Calculated properties

## PtAu (R-3m)
DFT-PBEsol results
remark: without LO-TO splitting
highest phonon wavenumber at q = 0 (without LO–TO splitting): 175 1/cm

## ordered Ta0.5Nb0.5 (P4/nmm)
PET-OMAD-S (machine-learned potential) results
bulk modulus: 161 GPa

## TiRhAl2 (P4/mmm)
DFT-PBEsol results
lowest ω_opt(Γ) (< 0 if imaginary): 145.5 1/cm
ρab (phonon-limited, 300 K): 21.00 micro-ohm cm
300 K lattice-scattering resistivity along c: 34.67 micro-ohm cm
λep: 0.494
mean free path of electrons at 300 K: 5.369 nm

## delafossite copper(I) aluminate (R-3m), P = 12 GPa
DFT-PBEsol results
ΔV/V0: -5.925 %

## HfMoC (P3m1)
revPBE results
(ρλ)_ab: 21.13 10⁻¹⁶ Ω m²
ρλ product along [001]: 26.34 10⁻¹⁶ Ω m²

## rock-salt barium sulphide, +1.6% biaxial strain parallel to (001)
PBE+D3(BJ) results
lowest ω_opt(Γ) (< 0 if imaginary): 134.6 1/cm

## B2 rhodium aluminide
PET-OMAD-S (machine-learned potential) results
longitudinal wave velocity of the polycrystalline aggregate: 6.257 km/s
polycrystalline shear wave velocity: 3.469 km/s
Debye temperature from elastic constants: 488.1 K

## AgCuAl2 (Fm-3m)
WC results
average DOS within approximately ±0.2 eV of the Fermi level: 0.391 states/eV per atom
mean carrier speed at the Fermi energy: 9.104 10⁵ m/s

## ZrTaN2 (P-6m2)
DFT (r2SCAN) results
ΔEf: -1.56 eV/atom

## ordered Ba0.25Ca0.75S (Pm-3m)
DFT-PBEsol results
ΔEf: -2.09 eV/atom

## ZrTaCu2 (P-6m2)
PET-OMAD-S (machine-learned potential) results
bulk modulus: 134 GPa

## HfTa3C4 (Pm-3m)
DFT-PBE results
average DOS within approximately ±0.4 eV of the Fermi level: 0.291 states/eV per atom